DFT results

InGaZnO₄ (space group P2/m), aluminum–vacancy defect pair (Al_Zn–V_In), Ga and Zn ordered in rows, charge -1, spin 1/2, on the In site with 6 O at a mean 2.19 Å, about Cs symmetry, nucleus: In with 6 O at 2.10 to 2.28 Å, 2.22 Å from the atom with the most spin, mean of 2 alike; PBEsol on HSE06 geometries; ¹¹⁵In nuclear quadrupole coupling constant: 135 MHz; net unpaired spin inside the atomic Voronoi polyhedron: -0.004 electrons
bixbyite In₂O₃ (space group Ia3̄), vacancy–hydrogen defect pair (V_In–Hᵢ), charge -1, spin 1/2, on the In site with 6 O at a mean 2.19 Å, about C1 symmetry, nucleus: In with 6 O at 2.13 to 2.26 Å, 4.77 Å from the atom with the most spin; DFT-HSE06 (remark: this charge is never the stable one); ¹¹⁵In nuclear quadrupole coupling constant: -90.6 MHz; ηQ: 0.77; net unpaired spin inside the atomic Voronoi polyhedron: 0.001 electrons; spin-up minus spin-down s occupation in the atom's PAW sphere: -0.001 electrons; d contribution to the site's PAW-sphere spin magnetisation: 0.001 electrons